Formula & Symmetry & Functional & G0W0/r2SCAN relative band narrowing at E_F [%] & Occupied quasiparticle bandwidth from one-shot GW on r2SCAN [eV] & G_0W_0(r²SCAN) QP spectral weight Z at the Fermi energy \\
\hline
2H-NbSe2 & - & G0W0@r2SCAN & 2 & 5.83 & 0.65 \\
Ge2Sb2S5 & #164 & G0W0@r2SCAN & -11 & 10.92 & 0.721 \\